The recoil ejection of H2O from the surface of non-crystalline Al2O3 with OH, in reconstructed form (H2O recoiling as a unit along the outward normal, bound to the surface by 1 O–Al bond, its O initially 1.98 Å below the uppermost atom, 1.11 nm² supercell at 0 K) was studied in r²SCAN+rVV10 on r²SCAN geometries (remark: not checked against measurements; a learned potential made the glass), where its energy cost of removing a neutral H2O group with both fragment and surface held rigid equals 2.01 eV. Within r2SCAN, the recoil ejection of SiHCl from the surface of hydrogen-terminated Si0.5Ge0.5 (100)-(2×1) with singly capped dimer atoms, modified by adding 3.3 × 10¹⁴ cm⁻² of HCl (whole SiHCl group kicked along the outward surface normal, 2 Si–Ge bonds to the surface, group's Si atom 3.49 Å below the topmost atom, 1.22 nm² cell, 0 K) (remark: not checked against measurements) is found to have an energy cost of removing a neutral SiHCl group with both fragment and surface held rigid of 4.04 eV. Within r2SCAN, the recoil ejection of Ga from the surface of GaAs(100)-(2×2), ending in As-S pairs (Ga kicked along the outward surface normal, bonded by 3 Ga-As and 1 Ga-S bonds, 1.50 Å beneath the topmost atom, 1.28 nm² supercell, T = 0 K) (remark: not checked against measurements) is found to have an energy required to fully detach neutral Ga without re-optimisation of any atomic positions of 6.49 eV. The recoil ejection of Cl from the surface of chlorinated monoclinic HfO2(-111) with 2.3 terminal and 6.9 bridging Cl per nm² (T = 0 K, cell area A = 1.31 nm², outward recoil ⊥ surface, Cl bound to 3 substrate Hf atoms, height −0.47 Å relative to the topmost atom) was studied in r²SCAN+rVV10 on r²SCAN geometries (remark: not checked against measurements), where its energy required to fully detach neutral Cl without re-optimisation of any atomic positions equals 5.24 eV. Within r2SCAN, the recoil ejection of Si from the surface of Si(111), with one H on each top Si atom, then modified (added HF: 1.7 per nm²) (kick along the outward normal to the Si atom and not to its ligands, which has 1 Si-Si, 2 Si-F and 1 Si-H bonds to the surface or its ligands and lies 0.65 Å below the highest atom, 1.15 nm² cell at 0 K) (remark: this method missed its lab check on differences between elements' cohesive energies) is found to have an energy required to fully detach neutral Si without re-optimisation of any atomic positions of 15.32 eV. The recoil ejection of Cu from the surface of Cl-modified Cu(110) (16.7 Cl nm⁻² added to the bare surface) (outward kick perpendicular to the surface on the Cu atom (2 Cu-Cu plus 4 Cu-Cl surface bonds, 1.65 Å below the top atom), 0.72 nm² supercell at 0 K) was studied in r2SCAN (remark: this method missed its lab check on differences between elements' cohesive energies), where its energy required to fully detach neutral Cu without re-optimisation of any atomic positions equals 4.37 eV. Within RPBE on r²SCAN geometries, the recoil ejection of F from the surface of fluorinated bixbyite In2O3(111), with 10.1 F per nm² (kick along the outward normal to the F atom, which has 1 F-In bond to the surface and is outermost, 1.78 nm² cell at 0 K) (remark: not checked against measurements) is found to have an energy required to fully detach neutral F without re-optimisation of any atomic positions of 3.82 eV. Within RPBE on r²SCAN geometries, the recoil ejection of Br from the surface of initially clean Ge(100)-p(2×2) (asymmetric dimers) with 3.1 Br/nm² added (outermost Br atom with 1 Br-Ge bond to the surface, recoil along the outward surface normal, 1.28 nm² cell, 0 K) (remark: the same calculation in r2SCAN missed its lab check on differences between elements' cohesive energies) is found to have an energy required to fully detach neutral Br without re-optimisation of any atomic positions of 2.88 eV.